WC predicts that Cd3Zn3S4Se2 (P3m1) has a cell volume per atom of 22.9 Å^3/atom. HSE06 predicts that TiWSi2C4 (P3m1) has a cell volume per atom of 11.5 Å^3/atom. HSE06 gives titanium indium carbide (Ti2InC) (R3m) a cell volume per atom of 14.9 Å^3/atom. AM05 gives scandium indium zinc selenide (ScInZnSe3) (Cmcm) a cell volume per atom of 23.9 Å^3/atom.